| Compound | Case | Theory | Remark | E_seg,FS (substitutional site in bulk NiAl, solute on the NiAl fracture surface, negative if favourable) [eV] |
|---|---|---|---|---|
| S substituting for Ni at the coincidence interface of NiAl(110) with Ta-terminated WC-type TaN(0001) | one solute atom per 1.51 nm², matched at 13:20 surface cells, rotated by 16.1°, TaN strained by 1.5% and -0.6% | r²SCAN | not checked against measurements; an idealized interface, with no sites tried inside the TaN; the host has moments that may be an artifact; the conductor would break within itself first | -3.58 |